H-covered Si0.5Ge0.5(100)(2×1) (two H per dimer, one on each atom), recoil ejection of GeH from the surface, kick 25° from the outward normal at a random open azimuth to the group GeH as a whole, which has 2 Ge-Ge and 1 Ge-Si bonds to the surface and whose Ge lies 1.45 Å below the highest atom, 1.22 nm² cell at 0 K
functional: DFT (r2SCAN)
remark: Bader's method divides the host's own bonds unreliably
net atomic charge from Bader analysis of the Ge atom about to be kicked: 0.20 e
mean Bader charge on the bonded Ge neighbors before the kick: -0.21 e
mean Bader charge on the bonded Si neighbors before the kick: 0.81 e

amorphous Si3N4 film surface with NH2 and NH site densities of 4.3 and 4.3 nm⁻², respectively, MoO2Cl2 adsorbed on a full inhibitor layer of methanesulfonic acid (bound by MeSO3H + NH2* → CH3SO3* + NH3; 3.4 per nm²), less one molecule per cell,, 1.16 nm² cell
functional: transition-state theory on r2SCAN+rVV10
remark: not checked against measurements; one patch of a glass that a learned potential made; the slab has a lower form; with estimated vibrations
Arrhenius parameter Ea of molecular desorption at 400 °C: 1.07 eV
log₁₀ of the Arrhenius prefactor for desorption of the intact molecule, in s⁻¹, at 400 °C: 18.2
lg(k_des/s⁻¹), molecular desorption, T = 250 °C: 7.8
lg(k_des/s⁻¹), molecular desorption, T = 400 °C: 10.2
lg(k_des/s⁻¹), molecular desorption, T = 550 °C: 11.6